DD-RSH-CAM gives Ir replacing In (Ir_In) in zinc-blende InP a ZPL energy for hole capture by the 0 charge state of 0.76 eV, a relaxation energy E_rel (hole capture, initial charge 0) of 0.27 eV, an average phonon energy for hole capture in charge state 0 of 25 meV, a lower bound on the Huang–Rhys factor S for hole capture in charge state 0 of 10.8, a classical barrier ΔEb for non-radiative hole capture in the 0 charge state of 0.22 eV and a vertical emission energy for radiative hole capture by the 0 state of 0.49 eV.

r2SCAN meta-GGA gives 4H-SiC:In (P63mc, [In] = 3.0×10²¹ cm⁻³, 6.25% of Si sites) (periodic array of neutral dopants, site beside 4 C (hexagonal), at the undoped r2SCAN lattice, site symmetry 3m) (remark: not checked against measurements; another form is close in energy, and other methods may prefer it) a ⟨dNN⟩ around In of 2.099 angstrom, a minimum nearest-neighbour distance of In of 2.090 angstrom, a largest first-shell In–neighbor separation of 2.102 angstrom, an off-centre displacement of indium of 0.04 angstrom, an avg. NN bond length of the replaced host atom (undoped) of 1.888 angstrom and an average linear lattice strain if the cell were allowed to relax of 1.066 %.

HSE06 hybrid DFT predicts that wurtzite-structure Al0.67Sc0.33N with 50% of its cation sites occupied by Ga (zero stress, one Ga24Sc16Al8N48 special quasirandom structure (SQS)) (remark: not checked against measurements) has an a-axis length of 3.291 angstrom and a c of 5.162 angstrom.

HSE06 on r2SCAN geometries gives an O atom (bonded to 4 Zn; 3.16 Å from the defect) at an O vacancy holding one H (charge -1; as H on metal; the missing O was bonded to 1 In and 3 Zn; nearest metals In at 1.4 Å, Zn at 1.8 Å, Zn at 2.1 Å, Zn at 2.7 Å and Zn at 3.3 Å) in amorphous In-Zn-O with In:Zn = 1:3 (remark: such values missed their lab check; a learned potential made the glass; it may ionize in a larger cell; metals trap two of the electrons, and in HSE06 such forms are almost never as stable as charge +1) a NQCC C_Q for ¹⁷O of 1.94 MHz.

HSE06 on r2SCAN geometries gives an In atom (neighbours O at 2.07, 2.10, 2.10, 2.24 and 2.33 Å; nearest metal Zn at 3.06 Å; 4.61 Å from the defect) at an O vacancy (charge +1; the missing O was bonded to 2 Ga and 1 Zn; nearest metals Ga at 1.6 Å, Zn at 1.8 Å, Ga at 2.0 Å, Ga at 3.3 Å and Ga at 3.4 Å) in amorphous In-Ga-Zn oxide (In:Ga:Zn = 1:1:4) (remark: not checked against measurements; a learned potential made the glass; it may ionize in a larger cell; this method's Ga and In couplings were 30 to 70% too small in two measured radicals; the isotropic part lacks core polarization; this form is never the stable one in HSE06) an isotropic hyperfine constant A_iso of ¹¹⁵In of 325 MHz, a smallest-magnitude principal value of the ¹¹⁵In hyperfine tensor of 320 MHz, a second-strongest principal hyperfine coupling to the indium-115 nucleus of 320 MHz and a strongest principal hyperfine coupling to the indium-115 nucleus of 336 MHz.

CCSD(T)//ωB97X-D3(BJ) gives the gas-phase dissociative ionization e⁻ + Mo(CO)(PH3) → Mo(CO)⁺ + PH3 + 2 e⁻ (remark: not checked against measurements; some of this molecule's thresholds have a large triples correction; a ground state's spin is unsure; the neutral has a lower form) a 0 K thermochemical limit for the reaction of 7.46 eV.

DD-PBE0 on HSE06 geometries gives N on O's site next to a vacancy of Mg in MgO in Fm-3m (charge -2, spin 1/2, about C4v symmetry, nucleus: O with 5 Mg at 1.97 to 2.05 Å, 3.11 Å from the atom with the most spin, mean of 4 alike) a ¹⁷O isotropic hyperfine coupling constant of -3.82 MHz, an anisotropic ¹⁷O hyperfine coupling constant b (A∥ = a + 2b) of -1.91 MHz, a ¹⁷O CQ of 1.44 MHz and a ∫(ρ↑ − ρ↓) dV over the atom's Voronoi cell of 0.010 electrons.

CCSD(T)//ωB97X-D3(BJ) gives the gas-phase dissociative ionization e⁻ + Ge(O)Me → GeMe + O⁺ + 2 e⁻ (remark: not checked against measurements) a 0 K thermochemical limit for the reaction of 18.19 eV.

r2SCAN + Landauer transport gives C at the Σ9 (114)[1-10] symmetric tilt grain boundary in bcc W (interstitial, 2.35 solute atoms per nm²) (remark: this method missed its lab check on pure metals' clean boundaries; the functionals differ widely on the added resistance; may not be converged) an increase in resistance-area product over the clean boundary of 0.1 fΩ m², a specific resistance of 1.43 fΩ m², a mean electron reflectance of 55.3 % and a conductance per area from the Landauer formula of 0.3883 ×10¹⁵ S/m².

transition-state theory on r2SCAN+rVV10 gives the reaction F* + H* → HF(g) (recombinative desorption) at an atom of a step's edge and the lower terrace's nearest (C-F and Si-H) on stepped (0001) surface of 4H-SiC (bilayer step height), all other surface sites capped by H (2.62 nm² slab cell) (remark: this method missed its lab check on barriers) a log10(k/s⁻¹) at 1100 °C of 5.1, a log10(k/s⁻¹) at 1350 °C of 6.5 and a log10(k/s⁻¹) at 1600 °C of 7.6.

r2SCAN+rVV10 predicts that a superlattice of alternating (001) layers of perovskite SrTiO3 and BaZrO3 (period of 3 + 1 cation planes, relaxed to zero stress) (remark: not checked against measurements) has a ΔE vs. 0.75 SrTiO3 (perovskite) + 0.25 BaZrO3 (perovskite) of 117.9 meV per formula unit.

r2SCAN ΔSCF on r2SCAN+rVV10 geometries gives a C atom (in C9H16HfN2; bonded to 2 H and N) of the adsorbed product of the step O-Hf(C5H5)(NMe2)2* + H → O-Hf(C5H5)(NMe2)(NMeCH2)* + H2 (earlier: HfCp(NMe2)3 binds at O-H and loses NMe2 as HNMe2) on (101)-oriented α-cristobalite SiO2 with a single-silanol surface concentration of 4.9 × 10¹⁴ cm⁻² (surface coverage 0.61 nm⁻²) (remark: its lab check passed, but had no case like this; the product may have lower forms; about the mean of a spin-split line) a binding energy Eb of the carbon 1s level with respect to the vacuum level of the surface without adsorbates (calibrated to one measured line) of 290.04 eV.